Task: estimate the RPBE result for a substitutional Ir dopant (Ir_Ag) in Ag (#225) (remark: the same calculation in PBEsol missed its lab check).
Answer: relaxation volume -6.6 Å3, dE_f/dε for biaxial strain in the (111) plane, tension positive 35 meV/% and strain coefficient of the formation energy for uniaxial stress along [100], tension positive 5 meV/%

Task: estimate the r²SCAN result for an In atom (bonded to 6 O; 3.78 Å from the defect) at an O vacancy holding two H (charge +2; as one H on metal and a hydroxyl; the missing O was bonded to 2 In and 2 Zn; nearest metals In at 2.0 Å, Zn at 2.1 Å, In at 2.7 Å, Zn at 3.3 Å and Zn at 3.4 Å) in amorphous In-Zn oxide (In:Zn = 2:1) (remark: such values missed their lab check, which had only other elements; a learned potential made the glass).
Answer: quadrupole coupling constant C_Q of ¹¹⁵In -173 MHz and electric-field-gradient (EFG) asymmetry η 0.80

Q: What does ωB97M-V/C-PCM//B3LYP-D4 give for Si–O bond cleavage in Si(OH)3-OSi(OH)3 (a cluster model of SiO2) by OH⁻ in aqueous solution (3 added explicit waters, c(etchant) = 1 mol/L, along the associative path) (remark: this method missed its lab check)?
A: The Gibbs free energy barrier at 25 °C (largest rise from the reactants or any preceding minimum) is 46.2 kJ mol⁻¹ and the decadic logarithm of the Eyring–Polanyi rate per bond in s⁻¹ at 25 °C with etchant at 1 mol dm⁻³ is 4.7.

Q: What does LDA give for tetragonal (P42/nmc) ZrO2 with Si on 12.5% of the cation sites, with the dopants clustered on neighbouring sites (stress-free, Zr28Si4O64 cell) (remark: the same calculation in r2SCAN+rVV10 missed its lab check; the monoclinic phase is strongly distorted; the tetragonal cell is distorted, and is tetragonal only on average)?
A: The total energy difference with respect to the monoclinic polymorph is -49.3 meV per formula unit.

Task: estimate the rev-vdW-DF2//r²SCAN+rVV10 result for NH2 adsorbed on germanium (100)-(2×1) terminated with one H per dimer atom (coverage 0.78 per nm², reacted: NH3 (with H from the surface, unbound)) (remark: not checked against measurements; other products may be lower).
Answer: adsorption energy of the reacted state relative to the gas-phase molecule (negative if exothermic) -2.10 eV

Task: estimate the HSE06 on r²SCAN geometries result for an O atom (bonded to 3 Ga at 1.85 to 1.97 Å) in low-density a-InGaZnO4 (ρ = 4.75 g/cm³) (quenched structure 8, no defects) (remark: such values missed their lab check; a learned potential made the glass).
Answer: nuclear quadrupole coupling constant C_Q of ¹⁷O 3.95 MHz

Q: What does r²SCAN+rVV10 give for Au adatom on freestanding pristine h-BN monolayer, biaxially stretched by 6% (remark: not checked against measurements)?
A: The barrier to cross the sheet from its landing position is 5.61 eV.

Q: What does ωB97M-V/SMD//B3LYP-D4 with 12 explicit outer waters and a learned potential's vibrations give for the aqueous conversion of [TiO(C7H3NO4)(H2O)3] (pentagonal bipyramidal, singlet, ligand bound by 2 carboxyl O and 1 ring N) to [Ti(C7H3NO4)(OH)2(H2O)] (octahedral, singlet, ligand bound by 2 carboxyl O and 1 ring N) (balanced by liquid water; ligand, in any protonation state: dipicolinate) (remark: not checked against measurements; unsure by about 10 kJ/mol)?
A: The standard-state Gibbs free energy change (25 °C) is 12.0 kJ mol⁻¹.

Q: What does GGA-PBEsol give for the band of the Si-H stretch of SiH bonded to two Cl and Si (one mode per cell) at the reacting site after the step SiH2Cl2(g) → SiHCl2* + H* (at two neighbouring top atoms (bare Si and bare Si)) on H-terminated Si(111) (apart from the reaction site) (1.2 nm² per periodic cell) (remark: the product may have lower forms)?
A: The avg. bond length (stretching bonds) is 1.496 Å.

Q: What does r²SCAN molecular dynamics give for the recoil ejection of TiF from the surface of clean TiN(100) surface after addition of 5.6 F/nm² (TiF recoiling as a unit along the outward normal, bound to the surface by 5 Ti–N bonds, its Ti initially 1.79 Å below the uppermost atom, 0.71 nm² supercell at 0 K) (remark: not checked against measurements; the threshold for a recoil of one of its atoms alone could be quite different)?
A: The recoil ejection threshold is 8.55 eV and the recoil threshold in units of the frozen-atom removal energy is 1.04.

Q: What does HSE give for C on O's site in a stack of orthorhombic Hf0.5Zr0.5O2 between W(001) electrodes with 6.0 more O per nm² (electrode surface layer at interface 1, local coordination 1×W + 2×Zr, areal concentration 7.5×10¹³ cm⁻²) (remark: one site in one model; the defect moves or rebonds away from this site; not checked against measurements)?
A: The E^f(E_F = E_F,electrode) with atomic chemical potentials μ from graphite and molecular O2 is 3.93 eV.

Q: What does GGA-PBEsol give for a 5-atom Ir cluster on α-cristobalite SiO2(101) with 4.9 NH2 per nm² (lowest form found, unreacted with the surface) (remark: the same calculation in r2SCAN+rVV10 missed its lab check; may include a change of the surface itself; rests on an intact structure that is metastable against reacting with the surface; the surface is metastable, as it has a lower form)?
A: The island binding energy per atom with respect to well-separated adatoms (> 0 if bound) is 1.24 eV, the binding energy of one atom to the rest of the adsorbed cluster, relative to an isolated adatom (positive if bound) is 1.74 eV, the formation energy per atom relative to the bulk metal is 3.34 eV and the energy released per atom on forming the adsorbed cluster from free gas-phase atoms (positive if exothermic) is 5.04 eV.

Task: estimate the PBEsol ΔSCF on r²SCAN+rVV10 geometries result for a C atom (bonded to H and 2 C, and to Mo of the surface; C-C 1.43 to 1.45 Å, C-surface Mo 2.20 Å; one of 2 alike) of intact adsorbed pyridine on clean (110) surface of molybdenum (adsorbed at an areal density of 0.89/nm²) (remark: not checked against measurements).
Answer: core-level C 1s binding-energy shift (relative to C bonded to H and 2 C in gaseous pyridine, 1.39 and 1.39 Å from its heavy neighbours, after adding the adsorbate-free surface's work function) -1.98 eV

Task: estimate the r²SCAN ΔSCF on r²SCAN+rVV10 geometries result for a Hf atom (bonded to 4 Cl, and to 2 F of the surface) of intact adsorbed HfCl4 on AlN(10-10), with one F on each top Al and one H on each top N (adsorbed at an areal density of 1.08/nm²) (remark: its lab check passed, but had no case like this; its calibration, in a metal, may not carry over; less sure for a transition metal in a compound).
Answer: binding energy E_b of the hafnium 4f7/2 level with respect to the vacuum level of the surface without adsorbates (calibrated to one measured line) 23.10 eV

Q: What does ωB97M-V//ωB97X-D3(BJ) give for the gas-phase dissociative ionization e⁻ + MeC≡CMe → CH3CCCH2 + H⁺ + 2 e⁻ (parent molecule: 2-butyne)?
A: The thermochemical threshold at 0 K is 17.27 eV.

Task: estimate the r²SCAN+rVV10 result for the band of the O-H stretch of weakly hydrogen-bonded OH bonded to two Al (2 modes per cell) at the reacting site after the step O-H* + O-MoF5* → (O)2MoF4* + HF (earlier: MoF6 binds at O-H and loses F as HF) on α-Al2O3(0001) (hydroxylated, bridging OH: 15.3 nm⁻²) (1.4 nm² per periodic cell) (remark: such values missed their lab check in r2SCAN+rVV10; the product may have lower forms; rough for a hydrogen-bonded group).
Answer: Morse-corrected vibrational frequency 3607 cm-1

Task: estimate the ωB97M-V/SMD//B3LYP-D4 result for the first transition state in the aqueous oxidation of the Si-H bond of SiH(SiH3)2-H (a cluster model of silicon) by H2O2 (3 further explicit waters, etchant at 1 mol/L, multistep oxidation; at this point: Si-O forms and 2 H transfers).
Answer: Wiberg index of the scissile Si–H bond to the leaving group 0.91, intrinsic atomic orbital partial charge on the central silicon atom 0.42 e, q_IAO(leaving H) -0.16 e and bond order (Wiberg) of the nascent Si–O bond 0.27

Q: What does CCSD(T)//ωB97X-D3(BJ) give for the electron-impact fragmentation of GeH2(CO) gas into the anion GeH2⁻ and the cation CO⁺ (remark: not checked against measurements)?
A: The thermochemical threshold at 0 K is 13.56 eV.

Q: What does DLPNO-CCSD(T)/CBS//B3LYP-D4 plus ωB97M-V/SMD solvation give for the aqueous cleavage of the Si-Sb bond of SiH2(OH)-SbH2 (a cluster model of antimony-doped silicon) by HF2⁻ (3 added explicit waters, c(etchant) = 1 mol/L, along the associative path) (remark: this method missed its lab check; in ωB97M-V/SMD it lies below a neighboring minimum, so is no barrier from that side)?
A: The Gibbs free energy of TS2 (Si–Sb bond cleavage with H transfer) relative to the separated reactants at 25 °C is 27.4 kJ mol⁻¹.

Task: estimate the PBE0-D3(BJ)//ωB97X-D3(BJ) result for the gas-phase addition RuO4 + SiH2Cl2 → RuO3(SiH2ClO)Cl (remark: not checked against measurements).
Answer: enthalpy barrier at 298 K with respect to the free reactants on the singlet potential energy surface 108.0 kJ mol⁻¹

Task: estimate the r²SCAN+rVV10 result for SiHMe3 adsorbed on bare Co(0001) (coverage 1.19 per nm², reacted: split into SiC3H9 (on Co) and H (on Co), 1 Si-H bond opened) (remark: this method missed its lab check; other products may be lower).
Answer: adsorption energy of the reacted state relative to the gas-phase molecule (negative if exothermic) -1.55 eV

Task: estimate the rev-vdW-DF2 result for AlHCl adsorbed on the Cu (111) facet.
Answer: d(Al_ads–Cu_surf), shortest 2.41 Å, d(H_ads–Cu_surf), shortest 1.62 Å, r(Al–Cl) within the adsorbate 2.10 Å and r(Al–H) within the adsorbate 1.81 Å

Q: What does r²SCAN on HSE06 geometries give for a Ti-for-Si substitution (Ti_Si) in sinoite (Si2N2O) (charge -2, spin 1, about C1 symmetry, nucleus: Ti with 1 O at 1.91 Å and 3 N at 2.05 to 2.08 Å, part of the defect and with the most spin) (remark: not checked against measurements; this charge is never the stable one; the ground state is unsure)?
A: The C_Q(⁴⁷Ti) is -13.2 MHz.

Task: estimate the r²SCAN result for a pair made of a Si-for-Ga substitution and an O-for-As substitution (Si_Ga–O_As) in zinc blende GaAs (defect charge of 0) (remark: such values missed their lab check; one k-point can split like atoms by about 0.3 eV).
Answer: As 3d ΔBE (initial state, defective minus perfect crystal, 2-atom average at 3.1 Å from the defect center) 0.20 eV, initial-state chemical shift of the arsenic 3d binding energy for one atom 3.2 Å from the centre of the defect, referenced to the perfect lattice 0.31 eV, As 3d ΔBE (initial state, defective minus perfect crystal, 4-atom average at 3.9 Å from the defect center) -0.01 eV and initial-state chemical shift of the arsenic 3d binding energy for one atom 4.5 Å from the centre of the defect, referenced to the perfect lattice 0.07 eV